Computed values

Calculations on EuMn2Bi2 (P-3m1) with HSE06 (remark: not the ground state) yield a calculated band gap E_g of 0.00 eV.
With RPA@r2SCAN, we obtain for Ag3Cu (I4/mmm) an enthalpy of formation of 0.06 eV atom⁻¹.
With HSE06, we obtain for SrPdIrGe2 (I-4m2) a calculated band gap E_g of 0.00 eV.
Calculations on TaVCN (P6_3mc) with MS1 yield an enthalpy of formation of -0.73 eV atom⁻¹.
With LDA, we obtain for L12 Ni3Fe (-3% uniaxial strain parallel to [110]) a DOS within ~0.2 eV of E_F of 0.848 states/eV per atom, an average Fermi velocity of 2.595 10⁵ m/s, a spin polarisation near the Fermi level of -63.04 %, a highest spin moment of any atom of 2.693 μ_B, an elastic strain energy of 10.42 meV/atom and a uniaxial normal stress (compression negative) of -11.18 GPa. Experimentally, unstrained Ni3Fe (Pm-3m) has an ordered moment of 3 μB (for Fe, ordered alloy, approximate value, neutron scattering).
With r²SCAN, we obtain for LiYPtPb (F-43m) (in the unit cell of LiYPtSn) a calculated smallest valence-to-conduction band gap at the same k-point of 0.732 eV.
With PBEsol, we obtain for Al2PSb (R3m) a volume per atom of 24.6 A^3/atom.
With r2SCAN+D3(BJ)-ATM+SOC, we obtain for AcRhH6 (R-3m) ((0001)-plane biaxial strain: -1%) a volume per atom of 9.8 A^3/atom.
With PBEsol, we obtain for Ni3In2Se2 (R-3m) (at 4 GPa) a DOS within ~0.2 eV of E_F of 0.505 states/eV per atom.
With HSE12s+SOC, we obtain for stannite Cu2HgGeS4 (under +2.25% shear between [001] and [110]) a calculated smallest valence-to-conduction band gap at the same k-point of 1.438 eV, an elastic strain energy of 1.286 meV/atom and a shearing stress of 0.906 GPa. Experiment gives unstrained Cu2HgGeS4 (high-temperature orthorhombic, Pmn21) a band gap of 1.6 eV.
With r²SCAN, we obtain for Cu2MgSiO4 (C2/m) (remark: without LO-TO splitting) a highest-frequency Γ mode without LO–TO splitting of 790 cm^-1.
With PBEsol, we obtain for CsRbMg3SiAs4 (P2) a minimum optical phonon frequency ω_min at the Γ point (imaginary modes negative) of 41.34 cm^-1.
Calculations on NbOCl2Br (C2/m) with GW (G₀W₀@r2SCAN) yield a calculated band gap E_g of 4.00 eV.
With HSE06+D3(BJ), we obtain for 6H-cadmium iodide (P3m1) a minimum optical phonon frequency ω_min at the Γ point (imaginary modes negative) of 16.55 cm^-1.
With PBEsol, we obtain for Tl2Ga2AlSb5 (R3m) a volume per atom of 31.8 A^3/atom.
With MACE-MPA-0 (machine-learned potential), we obtain for Li2In2TeSe3 (C2) an enthalpy of formation of -0.83 eV atom⁻¹.
With r2SCANh+SOC, we obtain for Na3AsS4 (sodium thioarsenate) (Pmn2_1) a calculated band gap E_g of 3.38 eV.
With optB86b-vdW, we obtain for SrMgZn2H4F4 (Cmmm) (remark: doubtful: it includes the strain energy of another functional's geometry) a ΔH_mix relative to SrMgZn2F8 (Cmmm) and SrMgZn2H8 (Cmmm) of -27.94 meV/atom.
Calculations on HfTaPt10 (C2/m) ((001) plane strained biaxially by -3%, remaining dimensions unchanged) with r²SCAN yield a minimum optical phonon frequency ω_min at the Γ point (imaginary modes negative) of 81.34 cm^-1.
Calculations on HfCr2N (P4/nmm) (in the unit cell of HfV2N) with r²SCAN yield a minimum optical phonon frequency ω_min at the Γ point (imaginary modes negative) of -72.20 cm^-1.
With HSE06, we obtain for rock-salt indium nitride (+3% uniaxial strain parallel to [110]) a calculated band gap E_g of 0.83 eV. Experiment gives unstrained InN (wurtzite, P63mc) a band gap of 0.69 eV (298 K).
With rVV10, we obtain for HfSnPt2Se8 (P2/m) (-1.2% uniaxial strain parallel to [100]) a minimum optical phonon frequency ω_min at the Γ point (imaginary modes negative) of -65.49 cm^-1.
With r²SCAN, we obtain for Al2AsSb (P-4m2) (-0.5% uniaxial strain parallel to [110]) a volume per atom of 26.0 A^3/atom.
Calculations on Zn3InAlSeS5 (R3) with r²SCAN yield an average electronic part of the relative permittivity of 5.374, a zero-frequency electronic refractive index (directional average) of 2.318 and a double refraction (n_e − n_o) of 0.023.